| Formula | Space group | System | Functional | Remark | Result |
|---|---|---|---|---|---|
| (001) Hf₂CrN₃ surface | No. 139 | thickness t = 19.7 Å | HSE06 | doubtful: it includes the strain energy of another functional's geometry | surface formation energy 1.09 J/m² |
| BaCu₂P₂ | No. 67 | - | vdW-DF2 | - | electronic DOS in a window of about ±0.4 eV centered on the Fermi energy 0.370 states/eV per atom |
| Sc₅MnCu₄ | No. 123 | - | LDA | - | electronic DOS in a window of about ±0.2 eV centered on the Fermi energy 0.949 states/eV per atom; spin polarization near the Fermi level -26.69 %; maximum site-projected spin moment 1.384 Bohr magnetons |
| Pb₂SnSeTe₂ | No. 1 | neutral Te vacancy (site 2 of 4), 24 atoms per supercell, pure elements as reference | HSE06 | doubtful: it includes the strain energy of another functional's geometry | formation energy 2.05 eV |
| La₂IrNi₄Sb₃ | No. 115 | - | HSE06 | - | formation energy -0.66 eV atom⁻¹ |
| MgAc₂NiO₆ | No. 225 | N substituting for O, substitution level 1/24 | PBEsol+U | - | calculated largest E_g near the Fermi energy 0.286 eV; calculated energy gap between occupied and unoccupied states 0.000 eV |
| CaInGe | No. 194 | - | N12 | - | electronic DOS in a window of about ±0.4 eV centered on the Fermi energy 0.251 states/eV per atom |
| L12 CrPt₃ | - | Ta substituting for Cr, substitution level 1/8 | LDA | - | electronic DOS in a window of about ±0.4 eV centered on the Fermi energy 1.045 states/eV per atom; spin polarization near the Fermi level 61.04 %; maximum site-projected spin moment 2.753 Bohr magnetons |